Computed values

Crystal & Space group & System & Theory & Remark & Result & measured \\
\hline
Lu$_{3}$AuTa$_{12}$O$_{36}$ & Pm & - & r2SCANh & - & volume per atom 12 A^3/atom & - \\
CuAlSi2As4 & I-4 & (103) surface & r2SCAN & may be polar & E$_{surf}$ 0.9 J/m^2 & - \\
AlZrF7 & P21/c & (11-2) surface & r2SCAN & - & E$_{surf}$ 0.7 J/m^2 & - \\
Ti$_{2}$Nb$_{2}$Re$_{2}$HgBi & Pmma & - & r2SCAN & - & net magnetization 0.0 μ_B/atom & - \\
TiFeCo & Imma & - & r2SCAN & - & largest atom-resolved magnetic moment 2.56 Bohr magnetons; J$_{s}$ 0.81 T; absolute spin polarisation at the Fermi level 40 % & - \\
Y3CBi & Cmmm & (110) surface & r2SCAN & - & E$_{surf}$ 0.8 J/m^2 & - \\
Sr2P2S6 & P21/c & - & r2SCAN & - & electronic dielectric permittivity ε$_{el}$ (r2SCAN meta-GGA) 4.67 & - \\
MoIr$_{5}$Pt$_{3}$ & R$\bar{3}$m & - & PBEsol & - & shear modulus 146 GPa; modulus of elasticity in tension 383 GPa & - \\
MgBe$_{2}$Te$_{3}$ & Cmc2$_{1}$ & - & r2SCAN+rVV10 & - & net magnetization 0.0 μ_B/atom & - \\
Ba$_{6}$Al$_{12}$O$_{23}$(O$_{2}$) & C2 & - & r2SCAN & - & crystallographic density D$_{x}$ 4.04 g/cc; energy relative to competing phases 25 meV atom⁻¹; cohesive energy per atom 6.16 eV/atom & - \\
(10$\bar{1}$0) Ni3Sn-type Ni$_{3}$In surface & - & spin-restricted & r2SCAN+rVV10 & - & work function 4.6 eV & - \\
CuNbF$_{8}$ & P$\bar{1}$ & - & r2SCAN+rVV10 & - & largest atom-resolved magnetic moment 1.18 Bohr magnetons; J$_{s}$ 0.00 T; FM stabilisation energy against the most favourable competing order -110 meV per magnetic atom & - \\
Ba2MgS3 & Pnma & put: donor, on: cation, density: saturated, kelvin: 300, level: hse06-edges & py-sc-fermi, on r2SCAN's energies with HSE06's band edges & - & common logarithm of the number of conduction electrons per cubic centimetre at 300 K 17.6; log10 of the dissolved n-type dopant concentration (atoms/cm³) 20.2; Fermi level position below the conduction band minimum at 300 K 0.08 eV & - \\
BiMg7AlTe7 & R3m & - & r2SCAN+rVV10 & - & calculated bandgap 1.2 eV & - \\
Hf4Ti2TlPbB10 & Pmn21 & - & r2SCAN & - & B$_{0}$ 171 GPa & - \\
(010) SrY$_{4}$Si$_{3}$O$_{13}$ surface & P2$_{1}$/m & - & r2SCAN & - & IP 5.5 eV & - \\
(11$\bar{1}$) Li$_{4}$MgGa$_{2}$SnO$_{8}$ surface & C2/m & - & r2SCAN & may be polar & E$_{surf}$ 1.1 J/m^2 & - \\
Al$_{2}$Te$_{2}$O$_{9}$ & R$\bar{3}$c & - & r2SCAN & - & net magnetization 0.0 μ_B/atom & - \\
kesterite-type copper zinc silicon selenide & - & - & HSE06 with spin-orbit coupling & - & calculated bandgap 1.9 eV & Cu2ZnSiSe4 (orthorhombic, wurtzite-derived, Pmn21): band gap 2.2 eV \\
Y2HfS5 & Pnma & - & r2SCAN+rVV10 & - & net magnetization 0.0 μ_B/atom & - \\
BeTiN2 & P3m1 & (01-13) surface & r2SCAN & - & E$_{surf}$ 1.6 J/m^2 & - \\
zinc metaborate & C2/c & - & r2SCAN & - & volume per atom 8 A^3/atom & - \\
Sc3CO2 & C2/m & - & PBEsol & - & surface energy γ of the lowest-energy face in its most stable termination 1.24 J/m^2; Φ (lowest-energy face, lowest-energy termination) 2.05 eV & - \\
InMoAs$_{22}$Te$_{12}$Se$_{24}$ & P1 & - & r2SCAN+rVV10 & - & shear modulus 18 GPa; modulus of elasticity in tension 45 GPa & - \\